crystal; space group; system; functional; remark; result
orthorhombic Mo2PtNi intermetallic; Pmm2; -; HSE06; -; "DOS within ~0.2 eV of E_F 0.529 states/eV per atom; avg. Fermi velocity v_F 4.754 10⁵ m/s"
tetragonal ruthenium lithium silicide Ru3LiSi2; P4/mmm; with the lattice vectors of Ru3ZnSi2; HSE06; -; DOS within ~0.2 eV of E_F 0.570 states/eV per atom
orthorhombic HfIrCu intermetallic; Cmcm; -2.25% (010) biaxial strain, out-of-plane dimension fixed; r2SCAN; -; "DOS within ~0.2 eV of E_F 0.509 states/eV per atom; E(ε) − E(0) 24.49 meV per atom; mean in-plane stress σ_∥ (positive = tensile) -11.54 GPa"
Ti3RuCN3; P4mm; on the lattice of Ti3NbCN3; HISS; -; DOS within ~0.2 eV of E_F 0.150 states/eV per atom
tetragonal Pd5Ge2Si3; P4/mmm; -; HSE06; -; DOS within ~0.2 eV of E_F 0.360 states/eV per atom
SrMgAl4; P6/mmm; -1% uniaxial strain along [11-20]; vdW-DF-cx; -; DOS within ~0.2 eV of E_F 0.490 states/eV per atom
TaAg2Ga3; P4mm; -; SCAN; doubtful; DOS within ~0.2 eV of E_F 0.397 states/eV per atom
cubic ErPtBi intermetallic; F-43m; with the lattice vectors of ErPtSb; r2SCAN; -; "DOS within ~0.2 eV of E_F 2.261 states/eV per atom; avg. Fermi velocity v_F 0.294 10⁵ m/s; spin polarization near the Fermi level -97.66 %; largest local magnetic moment (spin contribution) 2.929 μB"
AlCu; I41/amd; -; HSE06; -; "DOS within ~0.2 eV of E_F 0.289 states/eV per atom; avg. Fermi velocity v_F 10.25 10⁵ m/s"
Nb5Fe; P4/mmm; -0.8% biaxial strain in the (001) plane; PBEsol+SOC; -; "DOS within ~0.2 eV of E_F 0.992 states/eV per atom; largest local magnetic moment (spin contribution) 1.115 μB; maximum on-site orbital magnetic moment (absolute value) 0.031 μB"
rhombohedral CuIn4Sb4S; R3m; with the lattice vectors of CdIn4Sb4S; PBEsol; -; DOS within ~0.2 eV of E_F 0.526 states/eV per atom
tetragonal Zr3AuZn2 intermetallic; P4/mmm; -; HSE06; -; DOS within ~0.2 eV of E_F 0.489 states/eV per atom
orthorhombic NbAuLi intermetallic; Cmme; -; r²SCAN+rVV10+SOC; -; DOS within ~0.2 eV of E_F 0.437 states/eV per atom
hexagonal Ba2CuZnGa2 intermetallic; P-6m2; -; LDA+SOC; -; DOS within ~0.2 eV of E_F 0.966 states/eV per atom
orthorhombic NbAu5 intermetallic; Cmmm; -2.4% uniaxial strain parallel to [001]; PBEsol; -; "DOS within ~0.2 eV of E_F 0.840 states/eV per atom; E(ε) − E(0) 1.530 meV per atom; axial stress under uniaxial loading (tensile positive) -1.295 GPa"
orthorhombic LaYPd2 intermetallic; Amm2; -; GAM; doubtful: it relaxed to a cell whose proportions differ from the given one's by over 8%; "DOS within ~0.2 eV of E_F 0.845 states/eV per atom; avg. Fermi velocity v_F 3.441 10⁵ m/s"
Pb5SiC2; R3m; -; HSE06; -; DOS within ~0.2 eV of E_F 0.212 states/eV per atom
orthorhombic NbPd2 intermetallic; Immm; under 4 GPa; TM; -; "DOS within ~0.2 eV of E_F 0.604 states/eV per atom; avg. Fermi velocity v_F 5.618 10⁵ m/s"
tetragonal BeCu2GeTe4; I-42m; with the lattice vectors of BeCu2SiTe4; r²SCAN+rVV10; -; DOS within ~0.2 eV of E_F 0.094 states/eV per atom
hexagonal ruthenium tungsten phosphide RuWP2; P63/mmc; -; HSE06; -; "DOS within ~0.2 eV of E_F 0.311 states/eV per atom; modulus of rigidity (Hill average) 105.5 GPa; E_Hill 277.9 GPa; elastic stiffness c11 324.3 GPa; elastic stiffness c12 208.9 GPa; elastic stiffness c13 184.7 GPa"
hexagonal vanadium selenide VSe; P63/mmc; +2% strain along [0001], no Poisson relaxation; r²SCAN-L; not the ground state; "DOS within ~0.2 eV of E_F 0.287 states/eV per atom; avg. Fermi velocity v_F 2.507 10⁵ m/s; spin polarization near the Fermi level 16.09 %; largest local magnetic moment (spin contribution) 2.579 μB"
Zr2TiZn; P42/mmc; on the lattice of Zr2TiAu; HSE06; -; DOS within ~0.2 eV of E_F 0.712 states/eV per atom
TiNiIrAl; F-43m; at 8 GPa; r2SCAN; -; "DOS within ~0.2 eV of E_F 0.654 states/eV per atom; avg. Fermi velocity v_F 3.724 10⁵ m/s"
tetragonal Co2GaAl intermetallic; P4/mmm; -; revTPSS; -; "DOS within ~0.2 eV of E_F 0.542 states/eV per atom; avg. Fermi velocity v_F 2.403 10⁵ m/s"